We ran r2SCAN+rVV10 on Mg9FeO10(OH)2 (P3m1) and found that its density is 3.53 g/cc, its E_compound − E_competing phases is 45 meV/atom and its cohesive energy Ec is 5.06 eV/atom.